Within r2SCAN+rVV10, zinc-blende-type AlN alloyed with Zn and Si at cation fractions of 4.17% and 4.17%, respectively (relaxed lattice parameters and positions (zero stress), one Al44Zn2Si2N48 SQS, no configurational averaging) is found to have an effective coordination number of N of 3.9 and a mean bond length of N of 1.884 Å.